DFT results

[r²SCAN] YThSi2(22-1) (C2/c, No. 15): workfunction = 3.44 eV
[optB86b-vdW] ZrSe2 (Fd-3m, No. 227): computed VBM–CBM gap = 0.00 eV [measured: ZrSe2 (1T, P-3m1): band gap = 1.1 eV]
[r²SCAN] GaAlTiO5 (Pnma, No. 62): mass density = 4.02 g/cm³, energy relative to the most stable decomposition products = 72 meV/atom, cohesion energy = 6.01 eV atom⁻¹
[r²SCAN+DMFT at 600 K with a fixed double counting, paramagnetic] Co4IrPt4 (Cmcm), double counting: fixed, kelvin: 600: DMFT spectral gap in the paramagnetic state = 0.0 eV